Computed values

GaN(0001), with three F for every four top Ga atoms, after replacing 5.7 N per nm² by 3 F each, 1.05 nm² surface cell | r2SCAN+rVV10 (remark: a rebuilt layer, which a real surface needn't reach; from a provisional projection; the polar slab has an unscreened field) | mean ICOHP of the intact back bonds to F before the modification (lifted surface Ga bonded to 3 F of the added atoms) -2.51 eV | mean ICOHP of the intact back bonds to F after the modification (lifted surface Ga bonded to 3 F of the added atoms) -4.39 eV